Simulation summary

Mg<sub>2</sub>Zn<sub>2</sub>Si<sub>4</sub>P<sub>5</sub>N<sub>3</sub> in P1, no. 1 by DFT-PBE => m<sub>h</sub>* (harmonic average over directions) 0.787 mₑ, mixing energy relative to MgZnSi<sub>2</sub>N<sub>4</sub> and MgZnSi<sub>2</sub>P<sub>4</sub> in the P21 structure 106.6 meV per atom
In<sub>2</sub>NSb in R3m, no. 160, (11-20) surface, d<sub>slab</sub> = 7.8 Å by DFT-PBEsol => surface energy γ 0.25 J/m²
W<sub>5</sub>Mo in Cmmm, no. 65, (010) surface, d<sub>slab</sub> = 6.8 Å by r2SCAN+SOC => electron work function 4.91 eV
TaPtS<sub>4</sub>, 2D sheet by DFT-PBE => electron work function 5.12 eV
BAs in P63/mmc, sheet, 3 layers by HSE03 => EA 4.90 eV
Zr2N2S in P63/mmc, neutral N-on-S antisite, 30-atom cell, from the pure elements by DFT-PBEsol => defect formation energy 3.90 eV
xenotime YPO4 in I41/amd, (110) surface, 7.3 Å film by DFT-r2SCAN => EA 2.31 eV
InGaAl₂P₃As in Cm by DFT-PBE => m<sub>h</sub>* (harmonic average over directions) 0.211 mₑ, max. Γ phonon freq. (computed cell) 404.1 cm⁻¹, mixing energy relative to Ga<sub>2</sub>Al<sub>2</sub>P<sub>3</sub>As and In<sub>2</sub>Al<sub>2</sub>P<sub>3</sub>As in the Cm structure 3.238 meV per atom
BaSr<sub>2</sub>TiSn<sub>2</sub>O<sub>9</sub> in P-3m1, no. 164 by DFT-PBE => bulk modulus B 148 GPa
TlAlPAs in P3m1 by DFT-PBEsol => a 4.119 Å, unit-cell parameter c 6.758 Å, crystal density 5.639 g cm⁻³, mean NN distance 2.449 Å, minimum interatomic distance 2.369 Å
AgO in I41/a, (001) surface, 6.9 Å film by LAK => electron work function 4.55 eV
CaHgSb in P-62m, (10-10) surface, 6.9 Å film by PET-OMAD-S (machine-learned potential) => surface energy γ 0.49 J/m²